First-principles data

DFT-r2SCAN predicts that HgMg3Se3Te (P3m1) (-1.2% (11-20) biaxial strain) (remark: without LO-TO splitting) has a highest zone-center phonon of 295 cm⁻¹. DFT-r2SCAN gives In2Sc3N5 (R3m) (fixed Ga2Sc3N5 cell) (remark: without LO-TO splitting) a highest zone-center phonon of 779 cm⁻¹. DFT-r2SCAN predicts that Cs4AuCuAs2 (C2/m) (+1.5% uniaxial deformation along [100]) has a lattice constant a of 7.912 Å, a lattice constant b of 11.17 Å, a lattice constant c of 6.503 Å, a density of 5.442 g/cm³, a mean distance to the nearest neighbour of 3.022 Å and a shortest distance from As to its first shell of neighbours of 2.329 Å. r²SCAN+D3(BJ) gives In4TeSeS2 (Cm) a density of 5.029 g/cm³, a mean distance to the nearest neighbour of 2.585 Å, a lattice constant a of 17.33 Å, a lattice constant b of 4.030 Å, a lattice constant c of 6.943 Å and a β of the conventional cell of 96.13 °. r²SCAN+D3(BJ)-ATM gives Cd3Hg3S2Se4 (P3m1) a volume of 27.7 Å³ per atom. GLLB-SC predicts that Ba6HfO8 (Fm-3m) (2 GPa) has a calculated smallest direct gap of 5.681 eV. DFT-PBEsol gives Ca4Au4As3P (Cm) a formation energy of -0.89 eV per atom. DFT-HSE06 gives Cu2ZnSnS2Te2 (Fmm2) (2 GPa) a calculated band gap of 0.52 eV. DFT-HSE06 predicts that Pb2HfZrO6 (P1) has a calculated band gap of 3.72 eV. rVV10 gives Ge3In2S6 (R3m) (remark: without LO-TO splitting) a highest zone-center phonon of 303 cm⁻¹. HSE06+D3 predicts that YHBr2 (P6_3/mmc) (+1.2% (0001) biaxial strain) has a calculated band gap of 4.68 eV. HISS gives La3AlO (Pm-3m) ([110], [001] shear strain component = +1.12%) a density of states within about 0.2 eV of the Fermi level of 0.464 states/eV per atom, an energy relative to the unstrained cell of 0.377 meV/atom and a shear stress of 0.442 GPa.